{"compound": "amorphous indium-gallium oxide (1:5 In:Ga)", "system": "Ga atom (with a share of the trapped electrons; neighbours O at 1.93, 1.94 and 2.00 Å; nearest metal Ga at 2.41 Å; 2.58 Å from the defect) at interstitial H (charge -1; as a hydroxyl; nearest metals Ga at 2.3 Å, Ga at 2.5 Å, Ga at 2.6 Å, Ga at 2.7 Å and Ga at 2.9 Å)", "method": "LAK on r2SCAN geometries", "remark": "such values missed their lab check; a learned potential made the glass; metals trap two of the electrons, and in HSE06 such forms are almost never as stable as charge +1; includes a lasting rearrangement of the glass", "⁷¹Ga NMR quadrupolar coupling parameter C_Q [MHz]": -29.1, "electric-field-gradient (EFG) asymmetry η": 0.28}
{"compound": "amorphous indium-zinc oxide (5:1 In:Zn)", "system": "In atom (bonded to 5 O; 2.84 Å from the defect) at interstitial H (charge +1; as a hydroxyl; nearest metals In at 2.6 Å, In at 2.7 Å, In at 2.7 Å, In at 2.8 Å and In at 2.8 Å)", "method": "r2SCAN", "remark": "not checked against measurements; a learned potential made the glass; without the cell's charged background, about 0.2 eV higher per unit of positive charge; with the core hole its sign may differ", "In 1s XPS binding energy shift (initial-state approximation) referenced to the mean of all In sites in the defect-free film [eV]": 0.24, "initial-state In 1s core-level shift (CLS) from the same atom's binding energy in the pristine structure [eV]": -0.12}
{"compound": "baddeleyite (ZrO2)", "system": "As-for-O substitution (As_O), on O bonded to 4 Zr at 2.21 Å on average, magnetization 0 μB per cell at charge +3 and 1 μB per cell at charge +2, not the lowest-energy form at charge +2", "method": "HISS + one-dimensional multiphonon theory with HSE06 coupling", "remark": "it has rearranged away from the named sites; one charge is never the lowest (negative U); from an extrapolated curve; near or past the s-wave limit, so it only shows fast capture; such values missed their lab check badly, and real capture can be far faster", "direct nonradiative multiphonon electron capture cross section at T = 300 K, initial charge state +3 [cm²]": 8e-13}
{"compound": "aqueous-phase reaction of [Sn(H3SiO4)(H2O)3]⁺ with H3SiO4⁻ giving [Sn(H3SiO4)2(H2O)2] + H2O", "system": "ligand, in any protonation state: silicate", "method": "PBE0-D3(BJ)/SMD//B3LYP-D4 with 12 explicit outer waters", "remark": "the same calculation in ωB97M-V/SMD missed its lab check; the method's mean absolute error on like measurements is 3.3 log units", "base-10 logarithm of the binding constant K at 25 °C": 4.3}